[r²SCAN+rVV10] Nb2CoSi2 in C2/m, (010) surface, 7.3 Å film: work function = 4.6 eV
[LDA] La2Ir2Ni in Immm, (100) surface, 8.5 Å film: work function = 3.0 eV